Calculated properties

TASK predicts that a sheet of Sb2SSeI2 (Pm) (2 layers) (remark: doubtful) has an EA of 4.03 eV.
HSE06 predicts that orthorhombic Sr2Sc2CuAgTe6 (Amm2) has a ρ of 5.829 g/cm3, a mean NN distance of 2.843 Å, a length of lattice vector a of 11.02 Å, a lattice parameter b of 4.302 Å, a unit cell dimension c of 14.46 Å and an average nearest-neighbor distance around Cu (CN = 4) of 2.631 Å.
PBEsol gives Pd3S2 (R32) a mean atomic volume of 16.6 Å^3/atom.
LDA predicts that a (111)-oriented surface of cubic Cs2PoI6 (Fm-3m) (13.5 Å thick) has a calculated direct band gap of 1.613 eV.
MACE-MPA-0 (machine-learned potential) predicts that a neutral Pd vacancy in Ti6PdIn (Pm-3) (32-atom cell, from the pure elements) has a formation enthalpy of 3.89 eV.
optB88-vdW gives tetragonal Y2Pd2Al (P4/mbm) a DOS within ~0.2 eV of EF of 0.619 states/eV per atom.
LDA predicts that a (110)-oriented surface of cubic ZrCu2Ga (Fm-3m) (8.7 Å thick) (remark: doubtful: it includes the strain energy of another functional's geometry) has a specific surface energy of 1.93 J m-2.
HSE06 gives a (11-20)-oriented surface of rhombohedral BaPdZn2 (R3m) (6.6 Å thick) (remark: doubtful: it includes the strain energy of another functional's geometry) a specific surface energy of 0.68 J m-2.